PBEsol run on Cs2GeF2Cl4 in I4/mmm, at 3 GPa finished: average volume per atom = 23 Å^3/atom
MACE-MPA-0 (machine-learned potential) run on La2Co2SnSi in P4mm (remark: without LO-TO splitting) finished: highest optical phonon frequency at Γ = 274 cm-1
r2SCAN run on MgAg2SiSe4 in I-42m, uniaxial strain ε = +1.5% along [001] finished: E_strained − E_unstrained = 0.580 meV/atom, σ (uniaxial, tension positive) = 0.501 GPa
r2SCAN run on Rb2ZrClI3Br2 in Cm, uniaxial strain ε = +2% along [001] finished: E_strained − E_unstrained = 0.765 meV/atom, σ (uniaxial, tension positive) = 0.299 GPa
PET-OMat-S (machine-learned potential) run on Mg2ZrGeN4 in Pmn2_1 finished: K0 = 132 GPa
HSE06 run on BePb3S4 in I-42m (remark: without LO-TO splitting) finished: highest optical phonon frequency at Γ = 409 cm-1
AM05 run on In4AlAs2P3 in Imm2 finished: directionally averaged hole effective mass (harmonic mean) = 0.114 m0
optB88-vdW run on LiZn2GaSe4 in I-42m finished: directionally averaged hole effective mass (harmonic mean) = 0.349 m0
M08-SO run on Cd3ZnS2Te2 in R3m finished: calculated energy band gap = 2.4 eV
PET-OMat-S (machine-learned potential) run on Cd4MgS4Se in R3m finished: C44 = 15.20 GPa, Hill-averaged Poisson ratio = 0.347, vL (polycrystal) = 4.163 km/s, transverse wave speed cT in a polycrystalline solid = 2.013 km/s, Debye temperature (elastic) = 226.6 K
MACE-MPA-0 (machine-learned potential) run on Y6Pd2Li3Ag in I4mm finished: formation enthalpy = -0.3 eV atom⁻¹
PBEsol run on VMo2CrO6 in R3, at 8 GPa finished: electronic DOS in a window of about ±0.2 eV centered on the Fermi energy = 0.431 states/eV per atom